## substitutional Cu on the Ru sublattice at the Σ9 (221)/[1-10] STGB in CsCl-type RuAl, substitutional at the most open Ru site, one solute per 0.80 nm²
DFT-r2SCAN results
remark: not checked against measurements
segregation energy from a substitutional site in bulk RuAl (negative if bound): 0.44 eV